Calculated properties

Calculations on TiNi4Cu [F-43m] with LDA (VWN) (remark: doubtful) yield an electronic DOS in a window of about ±0.2 eV centered on the Fermi energy of 0.630 states/eV per atom.